Simulation summary

Formula & System & Method & Remark & Result \\
\hline
an isolated pair of neutral S and Zn atoms & lowest electronic state found, relative to the separate atoms & scalar-relativistic r2SCAN & not checked against measurements & interatomic potential at 1.8 Å -0.953 eV; interatomic potential at 2 Å -1.591 eV \\
isolated neutral Cs–Ir diatomic system & lowest electronic state found, relative to the separate atoms & scalar-relativistic r2SCAN & not checked against measurements & interatomic potential at 0.4 Å 8891.8 eV; interatomic potential at 0.45 Å 6193.1 eV; interatomic potential at 0.5 Å 4469.4 eV; interatomic potential at 0.6 Å 2487.0 eV; interatomic potential at 0.7 Å 1434.7 eV; interatomic potential at 0.8 Å 858.1 eV \\
isolated neutral Kr–Ba diatomic system & lowest electronic state found, relative to the separate atoms & scalar-relativistic LDA & not checked against measurements & interatomic potential at 3.75 Å -0.027 eV; interatomic potential at 4 Å -0.042 eV \\
isolated Hf⁰–Hf⁰ atom pair & lowest electronic state found, relative to the separate atoms & scalar-relativistic Hartree-Fock & not checked against measurements; lacks spin-orbit coupling, which matters here & interatomic potential at 1.8 Å 7.427 eV; interatomic potential at 2 Å 2.826 eV; interatomic potential at 2.2 Å 1.245 eV \\